First-principles data

DD-RSH-CAM gives C on S's site in stibnite Sb2S3 in Pnma (on the 4c site with 3 Sb neighbours at a mean 2.72 Å) a dNN(C–Sb) at q = -2 of 2.18 angstrom and a C displacement from the ideal lattice site, charge state -2 of 0.41 angstrom.